{"compound": "Ba4MgIr3O12", "space_group": "R-3m", "system": "193Ir Mössbauer spectrum", "method": "r²SCAN", "mean isomer shift δ with respect to metallic iridium [mm/s]": -0.31}
{"compound": "IrHf", "space_group": "Cmcm", "system": "Mössbauer hyperfine parameters of 193Ir", "method": "r²SCAN", "mean isomer shift δ with respect to metallic iridium [mm/s]": 1.54}
{"compound": "Ga3Ir4MnY2", "space_group": "P-4m2", "system": "Mössbauer hyperfine parameters of 193Ir", "method": "r²SCAN", "mean isomer shift δ with respect to metallic iridium [mm/s]": 0.61}
{"compound": "Ir3Zn2", "space_group": "R-3m", "system": "193Ir Mössbauer spectrum", "method": "r²SCAN", "mean isomer shift δ with respect to metallic iridium [mm/s]": -0.19}
{"compound": "Ir3NiY4", "space_group": "Pmmm", "system": "Mössbauer hyperfine parameters of 193Ir", "method": "r²SCAN", "mean isomer shift δ with respect to metallic iridium [mm/s]": 1.58}
{"compound": "Ir3ZnAl2", "space_group": "P4/mmm", "system": "193Ir Mössbauer spectrum", "method": "r²SCAN", "mean isomer shift δ with respect to metallic iridium [mm/s]": -0.68}
{"compound": "Ir2RhCo", "space_group": "Cm", "system": "Mössbauer hyperfine parameters of 193Ir", "method": "r²SCAN", "mean isomer shift δ with respect to metallic iridium [mm/s]": 0.59}
{"compound": "Ir4HfLa2Si3", "space_group": "P-4m2", "system": "Mössbauer hyperfine parameters of 193Ir", "method": "r²SCAN", "mean isomer shift δ with respect to metallic iridium [mm/s]": 0.79}
{"compound": "Ir4MgLa2P3", "space_group": "P-4m2", "system": "Mössbauer hyperfine parameters of 193Ir", "method": "r²SCAN", "mean isomer shift δ with respect to metallic iridium [mm/s]": -0.02}
{"compound": "GaIr4Nb5", "space_group": "P4/mmm", "system": "Mössbauer hyperfine parameters of 193Ir", "method": "r²SCAN", "mean isomer shift δ with respect to metallic iridium [mm/s]": 1.10}
{"compound": "Ir3RhV2", "space_group": "Cmmm", "system": "Mössbauer hyperfine parameters of 193Ir", "method": "r²SCAN", "mean isomer shift δ with respect to metallic iridium [mm/s]": 1.01}
{"compound": "IrFe2Zr6", "space_group": "Immm", "system": "Mössbauer hyperfine parameters of 193Ir", "method": "r²SCAN", "mean isomer shift δ with respect to metallic iridium [mm/s]": 1.72}
{"compound": "La4NiIr3", "space_group": "Pmm2", "system": "193Ir Mössbauer spectrum", "method": "r²SCAN", "mean isomer shift δ with respect to metallic iridium [mm/s]": 2.37}
{"compound": "IrRu2O6", "space_group": "P321", "system": "Mössbauer hyperfine parameters of 193Ir", "method": "r²SCAN", "mean isomer shift δ with respect to metallic iridium [mm/s]": -0.97}
{"compound": "SnIrY", "space_group": "P-62m", "system": "Mössbauer hyperfine parameters of 193Ir", "method": "r²SCAN", "mean isomer shift δ with respect to metallic iridium [mm/s]": 0.65}
{"compound": "Pt3Ir3Hf2", "space_group": "Pmmm", "system": "Mössbauer hyperfine parameters of 193Ir", "method": "r²SCAN", "mean isomer shift δ with respect to metallic iridium [mm/s]": 0.12}